Simulation summary

V2Fe [Cmcm], on the lattice of Ti2Fe
functional: optB88-vdW
magnetic moment: 0.13 μ_B/atom

BaMn2Bi2 [I4/mmm, #139]
functional: hybrid DFT (HSE06)
magnetic moment: 0.00 μ_B/atom

MnFe2Ga3 [Cmmm, #65]
functional: MS1
magnetic moment: 1.14 μ_B/atom

Cu2MoBr6 [R-3, #148], (0001) plane strained biaxially by +2.4%
functional: PBEsol+SOC
magnetic moment: 0.22 μ_B/atom

FePb2 [I4/mcm]
functional: TM
magnetic moment: 0.77 μ_B/atom

V3Mn2Co [P4/mmm, #123]
functional: DFT (PBEsol)
magnetic moment: 0.26 μ_B/atom

SrCo3O4 [P4/mmm, #123]
functional: DFT (PBEsol)
magnetic moment: 0.62 μ_B/atom

Heusler MnCo2Si [Fm-3m]
functional: DFT (LDA)
magnetic moment: 1.25 μ_B/atom
measured: saturation moment per atom = 1.27 μB (full-Heusler, bulk)

CaMnCr4Se8 [F-43m, #216], uniaxial strain ε = +0.5% along [111]
functional: DFT (PBEsol)
magnetic moment: 1.21 μ_B/atom

MgTi2Sn [P4/mmm], on the lattice of MgSc2Sn
functional: DFT (PBEsol)
remark: doubtful
magnetic moment: 0.00 μ_B/atom

rutile VO2, external pressure of 5 GPa
functional: DFT (r2SCAN)
magnetic moment: 0.33 μ_B/atom

CsRb3Ni2O4 [Amm2, #38]
functional: DFT (r2SCAN)
magnetic moment: 0.40 μ_B/atom

TaRhAuMn [I-4m2, #119]
functional: PBEsol+SOC
magnetic moment: 0.00 μ_B/atom

CsCl-type TiCo, (110) plane strained biaxially by +1%
functional: DFT (LDA)
magnetic moment: 0.00 μ_B/atom

LaCo2Sn2B [P4/mmm, #123]
functional: DFT (r2SCAN)
magnetic moment: 0.38 μ_B/atom

BaMnGe [P4/nmm, #129]
functional: LDA+SOC
magnetic moment: 0.74 μ_B/atom